DFT results

- shorted capacitor with tetragonal (P42/nmc) ZrO2(100) meeting the terminal N plane of TiN(111) at both interfaces, thickness 8 cation planes, lattice fixed to that of the polar phase, pseudocubic notation, in-plane fourfold axis along the long axis of the polar phase, rocksalt TiN electrodes matched to the film, abrupt single-domain: TASK on r²SCAN+rVV10 geometries (remark: not checked against measurements; an electrode reconstructed) magnitude of the film's internal electric field along the surface normal 0.0 MV/cm
- the transition state of the gas-phase oxidative addition Rh(Me-amd)(CO)2 + GeH4 → RhH(Me-amd)(GeH3)(CO)2, singlet path; Me-amd: N,N'-dimethylacetamidinate: ωB97X-D3(BJ) abs(ν_imag) 146 cm^-1, overall charge on the first reactant's atoms by Hirshfeld (stockholder) partitioning 0.05 e
- amorphous SiOCN with 11% H (modelled as Si40O40N18C10H14), reaction Si-O + CH3OH → Si-OCH3 + H-O of one molecule with one Si-O bond, at one 1.68 Å bond picked for a low product, with the attacked Si bonded to 2 O, 1 N and 1 C, and the leaving O to 2 Si at an angle of 153° to the bond: transition-state theory on r²SCAN+rVV10 (remark: not checked against measurements; the glass is a bond-switching model; no tunnelling or back reaction) log10(A/s⁻¹) at 900 °C (ZPE term included in A) 11.6
- c-boron monophosphide, lanthanum-on-boron substitution (La_B), q = +1, S = 1/2, La relaxed off-site, no electron-phonon scattering, defect density 1e20 cm⁻³: r²SCAN + T-matrix and Boltzmann transport (remark: this method missed its lab check on dopants that give free carriers; leaves out scattering by the defect's spin or reorientation; rough, as its electronic state depends on the k-points; rough, as an atom is too loosely held to be harmonic) lattice thermal conductivity (T = 300 K, boundary mean free path Λ_b = 20 nm) 23.4 W/m-K, lattice thermal conductivity (T = 300 K, boundary mean free path Λ_b = 100 nm) 45.5 W/m-K, lattice thermal conductivity (T = 300 K, boundary mean free path Λ_b = 1000 nm) 65.3 W/m-K
- Ge(100)-(2×1), with one H on each dimer atom, etch step (*Ge)2GeF2 + F(g) → (*Ge)GeF3 + *Ge• (F• breaking the Ge-Ge back bond; once the site has reacted with 1 HF), 1.28 nm² cell: r²SCAN+rVV10 (remark: its electronic state is in doubt) change in zero-point energy from the separated reactants to the product 0.05 eV
- amorphous GaZnO_x (Ga/Zn = 1/2), O atom (neighbours Ga at 1.84 Å (which has 4 O), Zn at 1.91 Å (3 O), Zn at 1.92 Å (4 O); 3.41 Å from the defect) at an O vacancy (charge +2; the missing O was bonded to 1 Ga and 3 Zn; nearest metals Zn at 2.3 Å, Zn at 2.8 Å, Zn at 3.3 Å, Zn at 3.3 Å and Zn at 3.6 Å), 1 eV broadening applied, energy calibrant: measured ZnO peak: LAK with a full core hole on r²SCAN geometries (remark: not checked against measurements; a learned potential made the glass; includes a lasting rearrangement of the glass) σ_peak (O K-edge absorption, 1st of 4 peaks) 1.33 Mb, O K-edge XAS peak cross-section (peak 2 of 4) 0.63 Mb, peak absorption cross section σ_peak at the oxygen K edge (3rd peak out of 4) 0.49 Mb, oxygen K-edge X-ray absorption cross section at peak 4 of 4 0.55 Mb
- β-Si3N4(0001) with 6.0 NH2 and 6.0 NH per nm², those unreacted N-H bonds that were held in place (22 per cell) around the step N-H* + SiMe2(NMe2)2 → N-SiMe(NMe2)2* + CH4, 1.5 nm² cell: finite-field PBEsol (remark: not checked against measurements; the product may have lower forms; each bond is taken as a local mode) total infrared stretching intensity after the reaction step, polarised perpendicular to the surface 204 km/mol
- MoCp2Cl2 adsorbed on Mo(110) precovered with 1.7 (Cp) per nm², A = 1.75 nm²: rev-vdW-DF2 (remark: an adsorbed state may be short-lived) length of the longest Mo-Cl bond within the adsorbed species 2.62 angstrom
- Al7BN8 [Cm], Bi on Al's site, an ordered alloy, on the 4b site with 4 N neighbours at a mean 1.88 Å, with the pure elements as reservoirs: rev-vdW-DF2 with HSE06 band edges (remark: not checked against measurements) formation energy (E_F = E_g/2) 7.01 eV, favoured charge state with the Fermi energy at the middle of the band gap 0.00 e
- cubic ordered AlSb0.125As0.875 [F-43m], interstitial cobalt atom (Co_i), ordered alloy, chemical potentials referenced to the elemental phases: r²SCAN with HSE06 band edges (remark: a lower state may be missing; not checked against measurements) formation energy (E_F = E_g/2) 1.39 eV, favoured charge state with the Fermi energy at the middle of the band gap 1 e
- c-elemental silicon, lithium–vacancy defect pair (Li_i–V_Si), energetically preferred configuration in each charge state: DFT (r2SCAN) (remark: the spin is unsure) minimum eigenvalue of the elastic dipole tensor P(q = +1), electron chemical potential at the VBM (positive for a defect that expands the host) -3.3 eV, intermediate principal value of the elastic dipole tensor (positive = expansive) for charge state +1, Fermi level at the VBM 6.9 eV, highest elastic dipole principal value for the defect with charge +1, Fermi level at the top of the valence band (expansion positive) 6.9 eV
- α-quartz silicon dioxide, lithium–gallium defect pair (Li_i–Ga_Si), charge -1, spin 1/2, about C1 symmetry, nucleus: O with 2 Si at 1.60 to 1.61 Å, 3.35 Å from the atom with the most spin: DD-PBE0 on HSE06 geometries (remark: this charge is never the stable one) ¹⁷O hyperfine coupling (A_xx + A_yy + A_zz)/3 -30.9 MHz, anisotropic ¹⁷O hyperfine coupling constant b (A∥ = a + 2b) -2.13 MHz, e²qQ/h for ¹⁷O -5.76 MHz, net spin within the atom's Voronoi cell 0.052 electrons